Calculations on an In atom (bonded to 5 O at 2.09 to 2.19 Å) in amorphous InGaZnO_x (In/Ga/Zn molar ratio 1/3/2) (melt-quench model no. 2, without defects) with LAK on r2SCAN geometries (remark: such values missed their lab check, which had only other elements; a learned potential made the glass; the sign means little, as η is near 1) yield a ¹¹⁵In nuclear quadrupole coupling constant (C_Q) of -93 MHz.
With r2SCAN, we obtain for tantalum nitride (TaN) [Fm-3m] (under uniaxial tension along [100], all other stress components relaxed) (remark: in r2SCAN the structure is unstable, or nearly so, even before it's strained) a true stress at 12.5% tensile strain of 28.0 GPa, a true stress at 13.8% tensile strain of 27.2 GPa and a true stress at 15% tensile strain of 26.4 GPa.